Computed values

When a surface Cu atom (bonded to 8 Cu, and to N of the adsorbate; 0.1 Å above the adsorbate-free surface's top heavy atom; one of 3 alike) beside intact adsorbed N2O on bare Cu(100) (coverage 0.99 per nm²) is calculated with PBEsol ΔSCF on r²SCAN+rVV10 geometries (remark: at best metastable, as a reacted form is lower), the BE(Cu 2p3/2) relative to the Fermi edge with single-line experimental calibration is 932.46 eV and the copper 2p3/2 core-electron binding energy shift (ΔCEBE) from the same level in the substrate is -0.35 eV.